Simulation summary

compound & symmetry & method & total magnetic moment per atom [μ_B/atom] \\
\hline
TaSiAs & Pnma, orthorhombic & r²SCAN & 0.00 \\
Fe3Co2Li3O8 & Im-3m, cubic & r2SCAN+U & 0.00 \\